RbSbF$_{3}$Br (space group P$\bar{1}$), (0 1 0) surface plane, 13.6 Å film by r²SCAN+D4 -> EA 1.91 eV
SrZn$_{2}$As$_{2}$ (space group I4/mmm), (1 0 0) surface plane, 8.0 Å film by DFT-HSE06 -> EA 3.44 eV
Ge$_{2}$STe (space group R3m), (11$\bar{2}$0) surface plane, 4.0 Å film by revTPSS -> EA 3.93 eV
Ac$_{2}$SiBr$_{2}$ (space group P$\bar{3}$m1), isolated sheet, 2 layers by HISS -> EA 4.04 eV
RbLiPdF$_{6}$ (space group P312), (11$\bar{2}$0) surface plane, 10.5 Å film by WC -> EA 7.29 eV
NaAgF2 (space group C2/m), (100) surface, 5.4 Å film by HSEsol -> EA 3.05 eV
In$_{3}$Al$_{2}$P$_{3}$Sb$_{2}$ (space group R3m), (11$\bar{2}$0) surface plane, 6.3 Å film by AM05 -> EA 4.46 eV
B$_{2}$NP (space group P$\bar{4}$m2), (1 0 0) surface plane, 13.0 Å film by PBEsol+D3(BJ) -> EA 4.69 eV
CaTl2I4 (space group C2/m), (100) surface, 13.0 Å film by TM (remark: doubtful: the cells may differ in a second way, such as a distortion that only some of them made, so their differences needn't come from the stated change) -> EA 2.99 eV
InGa3Se4 (space group P2/m), sheet, 2 layers by r²SCAN+D4 -> EA 3.95 eV
CaAgF$_{3}$ (space group R3c), (11$\bar{2}$0) surface plane, 11.9 Å film by HISS -> EA 2.70 eV
Bi$_{2}$Sb$_{2}$S$_{3}$Te$_{3}$, neutral sulfur monovacancy (next to 1 Bi and 2 Sb) in a sheet, 20-atom cell by DFT-HSE06 -> EA 4.39 eV
Ga2AlNP2 (space group I-4m2), (100) surface, 3.6 Å film by r²SCAN+D3(BJ) -> EA 3.88 eV
SnPt3S8 (space group P2/m), sheet, 2 layers by DFT (LDA) -> EA 5.07 eV
CdMn$_{2}$Br$_{6}$ (space group P$\bar{3}$1m), isolated sheet, 2 layers by DFT-HSE06 -> EA 3.26 eV
MgSnAt4, neutral At vacancy (next to 1 Mg and 2 Sn) in a sheet, 36-atom cell by DFT-PBEsol -> EA 3.96 eV
InSiS$_{3}$, isolated sheet by PBEsol+D3(BJ) -> EA 4.43 eV
SrCuP (space group P-6m2), (11-20) surface, 6.1 Å film by DFT-PBEsol -> EA 3.25 eV
Ga2TeS (space group C2/m), sheet, 2 layers by DFT (LDA) -> EA 4.35 eV
TlInF$_{3}$ (space group C2/m), (1 1 0) surface plane, 8.4 Å film by vdW-DF3-opt1 -> EA 3.62 eV
Sr$_{2}$ZrSnO$_{6}$ (space group P2$_{1}$/c), (0 1 0) surface plane, 11.5 Å film by SG4 -> EA 2.90 eV
Hf$_{3}$SnS$_{8}$ (space group P2/m), isolated sheet, 1 layer by HLE16 -> EA 6.90 eV
IrAsTe (space group P2$_{1}$3), (0 0 1) surface plane, 12.3 Å film by DFT-HSE06 -> EA 4.37 eV
KMg$_{2}$Cd$_{2}$As$_{3}$ (space group R$\bar{3}$m), (11$\bar{2}$0) surface plane, 4.4 Å film by DFT-r2SCAN -> EA 2.73 eV
Cd$_{4}$ZnTe$_{5}$ (space group I$\bar{4}$), (1 0 0) surface plane, 20.2 Å film by DFT (LDA) -> EA 4.58 eV
KAuBr$_{3}$, (100) thin film, about 11 Å thick (on the ordered crystal's own axes), with I for the outermost Br by DFT-r2SCAN -> EA 5.02 eV
Ba$_{2}$AuP (space group R$\bar{3}$m), (11$\bar{2}$0) surface plane, 9.3 Å film by DFT-HSE06 -> EA 2.31 eV
CuBiSF$_{2}$ (space group Cmcm), (1 1 0) surface plane, 14.7 Å film by DFT-PBEsol -> EA 3.68 eV
ceria (CeO$_{2}$) (space group Fm$\bar{3}$m), (1 1 1) surface plane, 12.5 Å film by DFT-PBEsol -> EA 4.37 eV [measured: CeO2 (Fm-3m): electron affinity = 4 eV (from conduction band minimum versus vacuum)]
AlAsSiS, substitutional indium impurity at the aluminum site in a sheet, 1 in 12 by HSE12s (remark: doubtful) -> EA 3.86 eV
Ga$_{2}$AlAs$_{3}$ (space group P31m), (10$\bar{1}$0) surface plane, 18.0 Å film by DFT-HSE06 -> EA 3.68 eV
CaSiN$_{2}$ (space group I$\bar{4}$2d), (1 1 0) surface plane, 7.4 Å film by HSEsol -> EA 1.39 eV